DFT results

[DFT-PBEsol] L10 PdFe in No. 123: density = 10.22 g/cm³, mean distance to the nearest neighbour = 2.644 Å, lattice constant a = 2.666 Å, lattice constant c = 3.710 Å, mean distance from the Pd site to its 12 nearest neighbours = 2.651 Å [expt.: a = 2.73, c = 3.73 Å (L1_0, small primitive tetragonal cell)]